Computed values

- low-density non-crystalline InGaZnO4 (mass density 5.24 g/cm³), Zn atom (bonded to 4 O; 3.84 Å from the defect) at an O vacancy (charge +2; the missing O was bonded to 2 In and 1 Ga; nearest metals In at 2.4 Å, Ga at 2.5 Å, In at 2.6 Å, Ga at 3.2 Å and In at 3.4 Å): r2SCAN (remark: such values missed their lab check; a learned potential made the glass) C_Q (e²qQ/h) of ⁶⁷Zn 24.4 MHz, EFG asymmetry parameter η 0.48